Formula & Space group & Functional & Remark & Result \\
\hline
P4_2/mnm MgTa2O6 (100) with a Fm-3m Ag (100) overlayer & - & r2SCAN+rVV10 with HSE06 band edges & this method failed a lab check: a barrier's change between two metals on one substrate & Ec − EF at the interface 0.276 eV; EF − Ev at the interface 4.17 eV \\
SrWN3 & P1 & r2SCAN & - & bulk modulus B0 114 GPa \\
P2_1/c TaON (111) with a F-43m VFeSb (110) overlayer & - & r2SCAN+rVV10 with HSE06 band edges & - & VBO (film − the substrate) 1.71 eV; CBO (film − the substrate) 0.0807 eV \\
P6_3/mmc Re (0001)/Fm-3m Al (111), fit 2 & - & r2SCAN+rVV10 & - & ideal work of separation (W_sep) 4.60 J/m2; shortest film–substrate distance 2.65 Å; work function of the film minus that of the substrate 0.807 eV \\
Fm-3m K2SiF6(110) on Fm-3m BaO(100) & - & r2SCAN+rVV10 with HSE06 band edges & - & VBO (film − the substrate) -6.13 eV; CBO (film − the substrate) 0.844 eV \\
P-4m2 InGaAs2 (100) [zincblende (110)]/R3m BaTiO3 (11-20) & - & r2SCAN+rVV10 & - & ideal work of separation (W_sep) 1.09 J/m2; shortest film–substrate distance 2.20 Å; potential step due to the interface dipole 1.25 eV \\
P-6m2 GaSe (0001) with a P6_3/mmc MoSe2 (0001) overlayer & - & r2SCAN+rVV10 with HSE06 band edges & - & VBO (film − the substrate) 0.151 eV; CBO (film − the substrate) -0.228 eV \\
Pt (001)/β-gallia-type Ga2O3 (010) & - & r2SCAN+rVV10 & this method failed a lab check: a work of adhesion's change between two substrates & separation work 1.86 J/m2; min(W_sep, 2γ_metal) 1.86 J/m2; contact angle 105 degrees \\
Sb/SiGe (001) contact & - & r2SCAN & - & interfacial energy σ 0.626 J/m2 \\
P2_1 HfZrO4 (001) [ferroelectric hafnia (100)] with a Fm-3m Al (100) overlayer, fit 3 & - & r2SCAN+rVV10 with HSE06 band edges & this method failed a lab check: a barrier's change between two metals on one substrate & Ec − EF at the interface 1.11 eV; EF − Ev at the interface 4.61 eV \\
Fd-3m Mg2GeO4(111) on R-3 La4Ti3O12(0001) & - & r2SCAN+rVV10 with HSE06 band edges & - & VBO (film − the substrate) 0.416 eV; CBO (film − the substrate) 1.17 eV \\
R-3m SrCN2(01-12) on P4mm PbTiO3(100) & - & r2SCAN+rVV10 & - & ideal work of separation (W_sep) 1.42 J/m2; shortest film–substrate distance 2.11 Å; potential step due to the interface dipole -0.873 eV \\
F-43m ZnSe (110) with a Pnma MoO3 (100) overlayer & - & r2SCAN+rVV10 with HSE06 band edges & - & VBO (film − the substrate) -2.97 eV; CBO (film − the substrate) -2.11 eV \\
P-3m1 MgBe2N2 (0001)/F-43m GaAs (111)A, fit 3 & - & r2SCAN+rVV10 & - & ideal work of separation (W_sep) 0.542 J/m2; shortest film–substrate distance 2.35 Å; potential step due to the interface dipole -1.08 eV \\
P4/mmm MnPt(001) on Fd-3m ZnGa2O4(100) & - & r2SCAN+rVV10 & - & shortest film–substrate distance 1.89 Å; potential step due to the interface dipole -1.43 eV \\
P21/c MoO2(010) on Cmcm NiB(010) & - & r2SCAN+rVV10 & - & ideal work of separation (W_sep) 0.799 J/m2; shortest film–substrate distance 1.44 Å; work function of the film minus that of the substrate 0.787 eV \\